| crystal | space group | method | calculated E<sub>gap</sub> [eV] |
|---|---|---|---|
| B<sub>3</sub>N<sub>2</sub>Sb | R32, rhombohedral | SCAN0 | 1.85 |